Computed values

According to optB88-vdW//r2SCAN+rVV10, the reaction O-H* + HfCp(NMe2)3 → O-Hf(C5H5)(NMe2)2* + HNMe2 (HfCp(NMe2)3 = (cyclopentadienyl)tris(dimethylamido)hafnium) at a full inhibitor layer of butylphosphonic acid (bound by BuPO3H2 + OH* → PC4H10O3* + H2O; 3.4 per nm²) on amorphous SiO₂ with 4.1×10¹⁴ OH/cm² (lateral cell area: 1.45 nm²) (remark: not checked against measurements; from a constrained structure, not a true saddle; one patch of a glass that a learned potential made; the slab has a lower form; the true top may be higher) has a ΔE‡ relative to the separated reactants of 1.30 eV, a barrier height measured from the adsorbed state of 2.44 eV and a ΔE_TS = E_TS(with inhibitor) − E_TS(without inhibitor), best site on each surface of 3.21 eV.